DFT results

formula	symmetry	system	theory	remark	result
the reaction Al(CH3CH(CH2)CH3)(dmap)* → Al(CH3CH(CH2)CH3)* + dmap* on Al/Ni-terminated NiAl(110)	-	dmap: 1-dimethylamino-2-propoxide	harmonic transition-state theory on rev-vdW-DF2	this method missed its lab check on barriers; the saddle has no imaginary mode on a rigid slab; a much lower path may exist; DFT didn't follow the whole path	lg(k_fwd/s⁻¹) at 200 °C -1.1; lg(k_fwd/s⁻¹) at 300 °C 1.4; lg(k_fwd/s⁻¹) at 400 °C 3.2; log10 of the reverse rate coefficient in s⁻¹ per surface site at 300 °C, for unit coverages of the reacting species 7.9
amorphous InGaZnO4 (a-InGaZnO4)	-	O atom (neighbours Ga at 1.85 Å (which has 4 O), Ga at 1.89 Å (4 O), Zn at 1.93 Å (4 O); 3.27 Å from the defect) at an O vacancy (charge +2; the missing O was bonded to 2 In and 1 Zn; nearest metals In at 2.2 Å, Ga at 2.4 Å, Zn at 2.7 Å, Ga at 3.0 Å and In at 3.0 Å), 1 eV line broadening, absolute energy scale set by the measured peak of ZnO	r2SCAN with a full core hole	such values missed their lab check; a learned potential made the glass	O K-edge absorption threshold (taken at a cross-section of 0.25 Mb) 532.91 eV; O K-edge XAS centroid (528–548 eV) 538.62 eV; E_peak of the O K-edge absorption (single peak) 535.4 eV
BuSH adsorbed on β-Si3N4(0001) with 6.0 F and 6.0 NH per nm²	-	undissociated, 0.67 molecules/nm²	ωB97M-V//r2SCAN+rVV10	not checked against measurements	adsorption energy E_ads (negative = exothermic) -0.59 eV
Si2W	I4/mmm, no. 139	free-standing (110) slab, 0.68 nm thick,, 3 atomic layers thick, top surface covered by an ordered nitrogen overlayer at 5.6 atoms nm⁻², T = 300 K, current ∥ [1-1-1]	RPBE on rescaled r2SCAN geometries	not checked against measurements	ballistic Landauer conductance per unit width at μ − E_F = -0.2 eV 6.67 G₀/nm; ballistic Landauer conductance per unit width at μ − E_F = -0.1 eV 6.22 G₀/nm; ballistic Landauer conductance per unit width at μ − E_F = +0.1 eV 5.68 G₀/nm; ballistic Landauer conductance per unit width at μ − E_F = +0.2 eV 4.80 G₀/nm
the reaction cyclo[CCHCH(O)CHCHCH]* → cyclo[CCCH(O)CHCHCH]* + H* on Ru(10-15)	-	-	RPBE//rev-vdW-DF2	-	forward activation barrier from the adsorbed reactant 0.35 eV
dissociation step SiF(a) → F(a) + Si(a) on IrSi(011) (Si-terminated, b < a < c)	-	-	optB88-vdW//rev-vdW-DF2	the same calculation in rev-vdW-DF2 missed its lab check	forward activation barrier from the adsorbed reactant 0.55 eV
monoclinic O2Zr	-	Mo replacing Zr, total magnetic moment 1 μB for q = +1 and 2 μB for q = 0	DFT-r2SCAN	the host also self-traps holes; such energies were too low in their lab check	vertical emission energy for radiative capture of a hole by the defect in charge state 0 1.23 eV; vertical hole photoionization energy of the defect in charge state +1 3.04 eV
α-cristobalite SiO2(101) with 4.9 single silanols per nm²	-	etch step (*O)3Si(CH3) + H2O(g) → (*O)2Si(CH3)(OH) + *OH (H2O breaking the Si-O back bond), 1.63 nm² cell	transition-state theory on RPBE//r2SCAN+rVV10	r2SCAN+rVV10 missed its lab check on barriers	log₁₀[r(1 Torr, 25 °C)/s⁻¹] for reaction from the gas phase (r per free site) -29.5; log₁₀[r(1 Torr, 250 °C)/s⁻¹] for reaction from the gas phase (r per free site) -16.0; log₁₀[r(1 Torr, 600 °C)/s⁻¹] for reaction from the gas phase (r per free site) -8.7; log10 of the forward rate constant (s⁻¹) at 25 °C, starting from the adsorbed reactant -23.0; log10 of the forward rate constant (s⁻¹) at 250 °C, starting from the adsorbed reactant -8.2
TiF4 adsorbed on the clean W(110) surface	-	undissociated, 0.88 molecules/nm²	vdW-DF2	-	shortest Ti(adsorbate)-W(surface) bond length 2.71 angstrom
Si	Fd-3m, no. 227	Au substituting for Si at the 30° Shockley partial, Burgers vector 1/6⟨112⟩, line along ⟨110⟩, glide plane (111), core structure: glide set, with its core atoms paired along the line, one defect per 15.4 Å of line	DFT-r2SCAN	this method missed its lab check	defect–dislocation binding energy for q = 0, positive for attraction 1.28 eV; defect–dislocation binding energy for q = -1, positive for attraction 1.51 eV
GaAs	F-43m	ordered alloy with C on 1 of 8 As sites, neutral Ga8As7C cell of symmetry F-43m, in tension along [111], other stresses relaxed	DFT-PBEsol	not checked against measurements; earlier instabilities weren't tested	ideal strength in tension (first peak of the true stress vs. strain curve) 11.7 GPa; ε_eng at peak tensile stress 13.4 %; relative change in ideal tensile strength (ITS) compared with the undoped material -8.8 %
AlCu3	Pmmn, no. 59	vacancy-mediated Cu self-diffusion jump, 2b-to-4e migration on the copper sublattice over 2.57 Å, displacement (0, -0.25, 0.5) in units of the lattice vectors, b axis longer than a	PBEsol + a wind-force scattering model	the same calculation in r2SCAN missed its lab check	wind effective charge–resistivity product K for current along the hop direction (negative if the atom is pushed with the electrons) -126 μΩ cm
a 6-atom Ta cluster on hydroxylated α-Al2O3(0001), with 15.3 bridging OH per nm²	-	lowest form found, unreacted with the surface	HSE06+D3(BJ)//r2SCAN+rVV10	the same calculation in r2SCAN+rVV10 missed its lab check; rests on an intact structure that is metastable against reacting with the surface	binding energy per atom relative to isolated adatoms (positive = bound) 3.46 eV; E_b/n relative to isolated gas-phase atoms (positive = bound) 5.03 eV; splitting energy into 4-atom + 2-atom adsorbed clusters 6.37 eV
the reaction AlClI* → AlI* + Cl* on Al/Rh-terminated RhAl(110)	-	-	harmonic transition-state theory on rev-vdW-DF2	this method missed its lab check on barriers; a pose with a barely broken bond is lower; a lower path, on which other bonds change too, may exist	lg(k_fwd/s⁻¹) at 200 °C 6.5; lg(k_fwd/s⁻¹) at 300 °C 7.5; lg(k_fwd/s⁻¹) at 400 °C 8.2
hydroxylated monoclinic HfO2(-111) with 2.3×10¹⁴ cm⁻² terminal and 2.3×10¹⁴ cm⁻² bridging OH groups	-	reaction O-Hf(OMe)3* + H2O → O-Hf(OH)(OMe)2* + MeOH (co-reactant's ligand exchange; following O-H* + Hf(OMe)4 → O-Hf(OMe)3* + MeOH; the grafted Hf is bonded to two O of the surface), 1.31 nm² simulation cell	RPBE//r2SCAN+rVV10	not checked against measurements	adsorption energy before reaction (negative if bound) -0.59 eV; energy of reaction between isolated reactants and isolated products 0.09 eV; E_rxn with the gaseous product still adsorbed, relative to the separated reactants 0.10 eV; desorption energy of the volatile product -0.01 eV
C2 on Mo(111)	-	-	rev-vdW-DF2	-	Bader charge on the adsorbate (net) -1.67 e; change in work function due to adsorption of one adsorbate per 1.2 nm² 0.07 eV; highest-frequency harmonic mode of the adsorbate 1119 cm-1
interstitial H at the Σ9(221)[1-10] STGB in CsCl-type RuAl	-	solute coverage 1.25 atoms/nm²	DFT-PBEsol	not checked against measurements	E_seg (best site, relative to the matching site in bulk RuAl, negative if bound) -0.43 eV
reaction Ta((CH3)3CN)(N(CH3)2)(NH2)* + H* → Ta((CH3)3CN)(NH2)* + HN(CH3)2* on N-terminated ε-TaN(10-11)	-	-	r2SCAN+rVV10//rev-vdW-DF2	the same calculation in rev-vdW-DF2 missed its lab check; the saddle is only one stage's, and another may be higher; a much lower path may exist; DFT didn't follow the whole path	activation barrier with respect to the separately adsorbed reactants 2.13 eV
4H-CSi	P6_3mc, no. 186	Co replacing Si, h configuration on the Si sublattice, M(q = +1) = 0 μ_B, M(q = 0) = 1 μ_B	DFT-HSE06	-	total mass-weighted distortion ΔQ (+1/0) 0.90 amu^½ Å; largest atom displacement on changing charge state, +1/0 0.12 angstrom
non-crystalline GeO2	-	reaction Ge-O + HF → Ge-F + H-O of one molecule with one Ge-O bond, attack at the Ge of one GeO4 unit, 1.75 Å bond taken as typical, leaving O shared by 2 Ge with a bridging angle of 132°	transition-state theory on r2SCAN+rVV10	not checked against measurements; a learned potential made the glass; other bonds change too; may be several orders of magnitude too high; rough, as the saddle's unstable mode wasn't resolved; the attacked bond doesn't fully break; no tunnelling or back reaction	base-10 logarithm of the unimolecular rate constant in s⁻¹ for reaction of the pre-reactive complex at 25 °C -0.3; log10 of the reaction rate per bond in s⁻¹ at 25 °C, in equilibrium with the gas at 1 bar -1.0
self-trapped hole center in a-Ga2O3 (peroxide configuration, q = +2)	-	on atoms within a few Å of an O site at the top of the valence band, originally bonded to Ga at 1.78 Å, Ga at 1.78 Å, Fermi level at the conduction band minimum, against the perfect film	DFT-HSE06	a learned potential made the glass; not checked against measurements, and a related check on crystals missed; one site in one model	defect formation energy E^f[X^q] for q = +2 5.33 eV
marcasite-type RuP2	Pnnm	-	rev-vdW-DF2	not checked against measurements	enthalpy of formation (from solid Ru and black phosphorus) -0.63 eV per atom
C at the asymmetric 35.4° grain boundary (1 -4 1)/(-11 -4 5) (Σ27) in fcc Cu	-	most stable arrangement found, 9.83 solute atoms per nm²	DFT-PBEsol	not checked against measurements; the solute changed the boundary's structure; a lower structure may exist	ΔE_seg averaged per solute atom, reference most stable site in bulk Cu (negative = bound) -1.44 eV
neutral Si–N bond hydrolysis in Si(NH2)3–NHBH2 (SiBN cluster model) in water	-	associative pathway in pure water, 3 extra explicit H2O	ωB97M-V/C-PCM//B3LYP-D4	this method missed its lab check	G(reactant complex) − G(separated reactants) at 25 °C 24.9 kJ/mol; ΔG‡(TS1) vs. separated reactants (Si–O formation, 25 °C) 82.6 kJ/mol; free energy of intermediate 1 (adduct) at 25 °C with respect to the separated reactants 1.7 kJ/mol; free energy of the Si–O bond-forming/H-transfer transition state TS2 at 25 °C relative to the reactants at infinite separation 88.2 kJ/mol; Gibbs free energy of the second intermediate (adduct) relative to the separated reactants at 25 °C 1.4 kJ/mol; Gibbs free energy of TS3 (Si-N bond cleavage and H transfer) relative to the separated reactants at 25 °C 77.0 kJ/mol